Computed values

La₈Rh₃Pt₂ (space group C2/m, #12); r2SCAN; number of 5d electrons per platinum atom in filled states: 8.9; barycentre of the filled part of the Pt 5d band referenced to the Fermi energy: -3.50 eV
La₃Pd₄Ga₄ (space group Immm, #71); r2SCAN; imaginary dielectric function ε2 (interband only) at 0.5 eV: 87; imaginary dielectric function ε2 (interband only) at 0.75 eV: 59; imaginary dielectric function ε2 (interband only) at 1 eV: 37; imaginary dielectric function ε2 (interband only) at 1.25 eV: 22; imaginary dielectric function ε2 (interband only) at 1.5 eV: 15; imaginary dielectric function ε2 (interband only) at 2 eV: 9.3